* AlN, Ti-Be pair (Ti_Al–Be_Al), charge -1, spin 1/2, about Cs symmetry, nucleus: N with 1 Be at 1.83 Å, 2 Al at 1.85 Å and 1 Ti at 1.91 Å, 1.91 Å from the atom with the most spin: PBEsol on HSE06 geometries isotropic ¹⁴N hfcc -2.70 MHz, axial part b of the ¹⁴N hyperfine interaction (A∥ = a_iso + 2b) 0.27 MHz, e²Qq/h (¹⁴N) -1.04 MHz, ∫(ρ↑ − ρ↓) dV over the atom's Voronoi cell -0.011 electrons